Q: What does PET-MAD-S 1.6 (machine-learned potential) give for Mg3Pd4Al (I4/mmm)?
A: The elastic stiffness coefficient c44 is 63.89 GPa, the Poisson's ratio (Voigt–Reuss–Hill average) is 0.345, the longitudinal sound velocity vl (polycrystalline) is 4.590 km/s, the polycrystalline transverse sound velocity is 2.233 km/s and the Debye temperature (elastic) is 301.0 K.

Task: estimate the SevenNet-l3i5 (machine-learned potential) result for tetragonal MnFe6Co (P4/mmm) (-0.75% uniaxial strain along [001]).
Answer: volume per atom 11.4 Å³/atom

Task: estimate the optB88-vdW result for trigonal Ga2Bi2S5 (P-3m1).
Answer: near-Fermi-level density of states (DOS, window half-width ≈ 0.2 eV) 0.160 states/eV per atom

Task: estimate the r²SCAN+rVV10 result for monoclinic C4H12Ag2N4O8Pt (P21/c).
Answer: calculated min. direct gap 1.897 eV